We ran PBEsol on tetragonal Hf1 In1 N2 (P4/mmm) and found that its isotropic aggregate V_P is 5.375 km s⁻¹, its transverse acoustic velocity v_T in polycrystalline form is 2.736 km s⁻¹ and its Debye temperature from elastic constants is 396.3 K.

We ran LC-ωPBE on K3VO4 (I-42m) (+2% biaxial strain in the (001) plane, other dimensions held) and found that its calculated E_g is 10.45 eV.